DFT results

SiGe [Pnma], +3% uniaxial strain along [010]; PBE; longest distance from Si to its first shell of neighbours: 2.445 Å; mean transverse strain: -0.559 %